First-principles data

Calculations on trigonal cadmium thorium iodide (CdThI6) [P-31m] with r2SCAN+rVV10 yield a number of 4d electrons per cadmium atom in filled states of 10, a mean energy of the filled cadmium 4d states measured from the valence band edge of -7.94 eV, a number of 6d electrons per thorium atom in filled states of 2.3, a number of 5f electrons per thorium atom in filled states of 0.7, a mean energy of the filled thorium 5f states measured from the valence band edge of -0.96 eV and a number of 5p electrons per iodine atom in filled states of 5.3. With r2SCAN+rVV10, we obtain for triclinic C30H28S2 [P-1] a conduction-band effective mass of 8.10 m_0.